rev-vdW-DF2 gives lead replacing indium in indium bismuthide [P4/nmm] (on 1 of 16 sublattice sites) a density of states within about 0.4 eV of the Fermi energy of 0.394 states/eV per atom.

PBEsol predicts that the (010) face of ordered In<sub>0.4</sub>Ga<sub>0.2</sub>Al<sub>0.4</sub>P [Cm] (6.0 Å slab) has a CBM depth below vacuum of 4.83 eV.

r²SCAN predicts that a neutral hydrogen vacancy in a sheet of lithium hydroxide (supercell of 24 atoms) has a separation of the outermost nuclei along the surface normal of 3.600 Å, an average outward breathing displacement of the defect's nearest neighbours of 0.142 Å and a maximum atomic displacement in the host lattice of 0.142 Å.

PBE predicts that the (100) surface of MnP-type MoAs [Pnma] (9.1 Å film) has an E<sub>surf</sub> of 1.98 J m-2.

HSE06 gives ordered Ge<sub>0.75</sub>Si<sub>0.25</sub> [P3m1] a calculated electronic band gap of 0.66 eV.

HSE06 predicts that a neutral O vacancy (site 4 of 5) in a sheet of Nb2O5 (28-atom cell) (remark: doubtful) has an IP of 5.32 eV.

PBE predicts that the (110) face of bcc indium (16.2 Å slab) has an E<sub>surf</sub> of 0.29 J m-2. Measurements on In (I4/mmm) find a mean surface energy of 0.63 J/m² (generally measured just below the melting point).

HSE06 gives the (010) face of ordered Cd<sub>0.75</sub>Zn<sub>0.25</sub>S<sub>0.25</sub>Se<sub>0.75</sub> [Cm] (10.4 Å slab) an IP of 6.37 eV.

WC gives tungsten vanadium sulfide (WVS4) [P-6m2] a density of states within about 0.4 eV of the Fermi energy of 0.352 states/eV per atom, a DOS spin polarization near E<sub>F</sub> of -11.83 % and a maximum spin magnetic moment on a single atom of 0.435 Bohr magnetons.

PBE0@PBE gives a two-dimensional crystal of ordered W<sub>0.5</sub>Mo<sub>0.5</sub>S<sub>2</sub> [Cm] (2-layer slab) a calculated minimum direct band gap of 2.946 eV. In experiments on bulk W0.5Mo0.5S2 (alloy, P63/mmc), the smallest direct gap is 1.86 eV (300 K, A exciton transition energy, exciton binding not added).

PBE+D3(BJ) gives a two-dimensional crystal of rhombohedral bismuth selenide [R-3m] (2-layer slab) an energy of cleavage of 0.42 J m-2.

rSCAN gives the (010) face of TaVO<sub>5</sub> [P2<sub>1</sub>/m] (3.7 Å slab) an IP of 7.23 eV.

PET-OMat-S+D3(BJ) (machine-learned potential) gives Zn10S6TeSe3 [P1] an arithmetic mean of the Voigt and Reuss shear moduli of 30.23 GPa, a Hill-averaged Young's modulus of 79.01 GPa, a highest zone-center phonon frequency of the computed cell of 323.3 cm-1 and a Zn<sub>5</sub>S<sub>3</sub>Se<sub>2</sub>–Zn<sub>5</sub>S<sub>3</sub>Te<sub>2</sub> mixing energy (C2 endmembers as reference) of 3.543 meV per atom.

AM05 predicts that the (11-20) surface of ZnSiN2 [R3m] (9.2 Å film) has an IP of 5.37 eV.

r²SCAN predicts that the (001) face of C54 titanium disilicide [Fddd] (10.7 Å slab) has a density of states within about 0.2 eV of the Fermi energy of 0.534 states/eV per atom.

PBE0@PBE predicts that a two-dimensional crystal of La<sub>2</sub>GeBr<sub>2</sub> [R-3m] (1 monolayer) has an IP of 5.15 eV.

PBE gives Na<sub>4</sub>PtO<sub>4</sub> [I4/m] (remark: doubtful: a missing or small moment may come from starting with too little spin, or none) a density of states within about 0.4 eV of the Fermi energy of 0.732 states/eV per atom.

r²SCAN predicts that the (11-20) face of Co<sub>2</sub>NiSi<sub>6</sub> [P-3m1] (7.5 Å slab) has a WF of 5.09 eV.

PBE gives the (010) surface of TiW [Cmmm] (11.3 Å film) a WF of 4.64 eV.

r²SCAN gives the (001) face of Mg<sub>2</sub>ZnO<sub>3</sub> [Immm] (9.1 Å slab) (remark: doubtful: it includes the strain energy of another functional's geometry) an E<sub>surf</sub> of 2.28 J m-2.

PBE predicts that the (11-20) face of AuPdSn<sub>2</sub> [P-3m1] (4.2 Å slab) has a mean nearest-neighbor separation of 2.719 Å, a film thickness measured between the outermost atomic centers of 2.936 Å and a separation of the closest pair of atoms of 2.693 Å.

PBE gives ScNbB<sub>2</sub> [Pmn2<sub>1</sub>] (remark: without LO-TO splitting) a highest phonon wavenumber at q = 0 (without LO–TO splitting) of 685 cm-1.

PBE+D3(BJ) gives W2S3Te [P-3m1] a unit-cell parameter a of 3.234 Å and a c of 25.15 Å.

PBEsol gives PtTe [R-3m] a density of states within about 0.4 eV of the Fermi energy of 0.462 states/eV per atom.